Simulation summary

Task: estimate the r²SCAN+rVV10 result for AlCuO6Sn2 (Pc, #7).
Answer: enthalpy of formation -2.0 eV/atom

Q: What does r²SCAN+rVV10 give for Br12Cl12Cs7KMn4Tl4 (C2, #5)?
A: The enthalpy of formation is -1.6 eV/atom.

Q: What does r2SCAN give for Ca2SiSnTe6 (C2/m, #12)?
A: The enthalpy of formation is -0.8 eV/atom.

Q: What does r2SCAN give for Ca2O5Pd2 (Pmc2_1, #26) (NSP calculation)?
A: The enthalpy of formation is -1.8 eV/atom.

Q: What does r²SCANh give for CsGaTe2 (C2/c)?
A: The enthalpy of formation is -0.9 eV/atom.

Q: What does r2SCAN give for O5Ru2Zr (C2/c, #15)?
A: The enthalpy of formation is -1.9 eV/atom.

Q: What does rev-vdW-DF2 give for CsI2Rb2 (P-3m1, #164)?
A: The enthalpy of formation is -1.2 eV/atom.

Q: What does r²SCAN+rVV10 give for IrSe5W (P2_1/c, #14)?
A: The enthalpy of formation is -0.4 eV/atom.